Simulation summary

* calcium tin oxide (Ca2Sn3O8) (No. 166): r2SCAN+rVV10 compression modulus 125 GPa
* KAg2NbSe4 (Ama2): DD-RSH-CAM with spin-orbit coupling computed VBM–CBM gap 2.7 eV
* vanadium molybdenum carbide (VMo2C2) (No. 166), He(i): r2SCAN meta-GGA interstitial helium binding energy -4.44 eV, relaxation volume of one He interstitial 6.7 Å3, net spin moment change of the simulation cell after inserting one helium atom 0.00 μ_B
* cobalt aluminum silicide (Co3Al2Si) (No. 164), (10-13) surface plane: r2SCAN meta-GGA surface energy σ 2.2 J m⁻²
* Zr6CO2 (No. 162): r2SCAN+rVV10 formation energy from the elements -1.6 eV/atom
* Mn2Pd5Cu (I4/mmm): r2SCAN meta-GGA magnetic moment 1.2 μB/atom
* europium indium oxide (Eu3InO) (No. 221), (2 1 1) surface plane: r2SCAN+rVV10 vacuum work function 2.6 eV
* Li4Sc2O5 (R3m): r2SCAN meta-GGA average volume per atom 10 Å^3/atom